DFT results

According to r2SCAN+D3(BJ), C$_{9}$H$_{6}$FNO$_{3}$S (P-1) (remark: doubtful) has a direction-averaged hole mass m$_{h}$ (harmonic mean) of 3.688 m0. At the hybrid DFT (HSE06) level, the Nb-W-Re compound Nb$_{2}$WRe$_{5}$ (Imm2) shows a near-Fermi-level density of states (DOS, window half-width ≈ 0.2 eV) of 0.651 states/eV per atom. According to DFT (r2SCAN), Pb5HgSe6 (C2/m) has a formation energy from the elements of -0.57 eV/atom. At the hybrid DFT (HSE06) level, the Ru-Co-Cu-Al compound Ru$_{3}$CoCu$_{6}$Al$_{2}$ (Cm) (+4.5% strain along [010], no Poisson relaxation) shows a near-Fermi-level density of states (DOS, window half-width ≈ 0.4 eV) of 0.351 states/eV per atom, a degree of spin polarisation around E$_{F}$ of -20.16 % and a highest spin magnetic moment among all atomic sites of 2.260 Bohr magnetons. According to MS0, B2 TiAu (remark: doubtful) has a net spin moment of 0.56 μ_B/atom. According to MACE-MPA-0 (machine-learned potential), the Ag-Pd-Ni-Sn compound AgPd$_{4}$NiSn$_{2}$ (Amm2) has an average volume per atom of 16.4 Å³ per atom. At the DFT (PBEsol) level, KNiRhCl6 (P-31m) shows a highest spin magnetic moment among all atomic sites of 1.232 Bohr magnetons and a total energy with respect to the P312-ordered phase of 69.67 meV per atom. According to PET-OMAD-S+D3(BJ) (machine-learned potential), MgHg5SeTe5 (P3m1) (-2.25% uniaxial strain along [1-100]) has an average volume per atom of 31.8 Å³ per atom. At the hybrid DFT (HSE06) level, LaAlS3 (R-3c) (+3% uniaxial strain along [1-100]) (remark: doubtful: the cells may differ in a second way, such as a distortion that only some of them made, so their differences needn't come from the stated change) shows a calculated energy band gap of 2.21 eV. At the DFT (r2SCAN) level, ordered Sn$_{0.5}$Si$_{0.125}$Ge$_{0.375}$ (R3m) shows a near-Fermi-level density of states (DOS, window half-width ≈ 0.2 eV) of 0.096 states/eV per atom. According to DFT (r2SCAN), Pt$_{2}$Zn$_{4}$InSi (platinum zinc indium silicide) (P-6m2) (lattice fixed to that of Pt$_{2}$Zn$_{4}$AlSi) has a near-Fermi-level density of states (DOS, window half-width ≈ 0.2 eV) of 0.150 states/eV per atom. According to DFT (LDA), RbTiBr$_{3}$ (rubidium titanium bromide) (P6$_{3}$/mmc) has a near-Fermi-level density of states (DOS, window half-width ≈ 0.2 eV) of 0.569 states/eV per atom, a degree of spin polarisation around E$_{F}$ of 73.08 % and a highest spin magnetic moment among all atomic sites of 1.051 Bohr magnetons. According to DFT (r2SCAN), Sr2Zn3Ga4Si (P-4m2) has a formation energy from the elements of -0.38 eV/atom. According to DFT (LDA), the Ni-Sn compound Ni$_{7}$Sn (P-6m2) has a net spin moment of 0.24 μ_B/atom. At the EAM (force field) level, the Mo-W-Al compound Mo$_{4}$WAl (C2/m) (biaxially strained by +1% in the (001) plane) shows an energy relative to the unstrained structure of 3.731 meV per atom and an average in-plane normal stress (+ tensile, − compressive) of 3.710 GPa. According to DFT (PBEsol), CdCoC$_{4}$N$_{4}$Se$_{4}$ (I-4) has an electron effective mass of 2.19 m0. At the hybrid DFT (HSE06) level, L12 Pt$_{3}$Ag (+2.25% strain along [111], no Poisson relaxation) shows a near-Fermi-level density of states (DOS, window half-width ≈ 0.2 eV) of 0.564 states/eV per atom. At the hybrid DFT (HSE06) level, HfMo$_{2}$Se$_{4}$Te$_{2}$ (Cm) shows a near-Fermi-level density of states (DOS, window half-width ≈ 0.2 eV) of 0.356 states/eV per atom. At the r2SCAN+SOC level, BaZnSb$_{2}$ (barium zinc antimonide) (P4/nmm) ((001) in-plane biaxial strain of +2.4%, no out-of-plane cell relaxation) (remark: doubtful) shows a near-Fermi-level density of states (DOS, window half-width ≈ 0.2 eV) of 0.145 states/eV per atom. According to hybrid DFT (HSE06), an atomically thin sheet of ScGeBiTe$_{4}$ (biaxial in-plane strain ε = +3%) has a calculated E$_{g}$ (direct) of 1.128 eV, a direction-averaged hole mass m$_{h}$ (harmonic mean) of 0.620 m0, an energy relative to the unstrained structure of 12.97 meV per atom and an average in-plane stress (tensile positive) of 2.997 N/m. According to PET-OMat-S (machine-learned potential), the Fe-Ir-Al compound Fe$_{2}$IrAl$_{3}$ (P4/mmm) (remark: without LO-TO splitting) has a highest phonon wavenumber at q = 0 (without LO–TO splitting) of 389 cm⁻¹. At the r2SCAN+D3(BJ) level, TcF6 (R-3) shows a near-Fermi-level density of states (DOS, window half-width ≈ 0.2 eV) of 1.775 states/eV per atom. According to PET-MAD-S 1.6+D3(BJ) (machine-learned potential), Ca3SbBrCl2 (P4/mmm) has a formation energy from the elements of -2.17 eV/atom. According to HSE06@PBE, Rb2AgBiBr6 (Fm-3m) (+2% uniaxial strain along [111]) has a calculated energy band gap of 2.13 eV.